First-principles data

* O13 P4 Pb3 [P-1], at 300 K: r²SCAN cubic forces at classical thermal displacements percent of harmonic 13, four phonon percent of heat carrying phonons scattering 20, tunnelling percent of conductivity 47